First-principles data

* reaction Ru(EtCp)(dmpd)(g) + 38 O3(g) → Ru(s) + 14 CO2(g) + 38 O2(g) + 10 H2O(g), dmpd: 2,4-dimethylpentadienyl: r2SCAN+rVV10//rev-vdW-DF2 (remark: this method missed its lab check, putting depositions too far uphill) electronic reaction energy -146.22 eV, reaction free energy with each gas at 1 bar (200 °C) -161.57 eV, reaction free energy with each gas at 1 bar (300 °C) -164.90 eV, reaction free energy with each gas at 1 bar (400 °C) -168.15 eV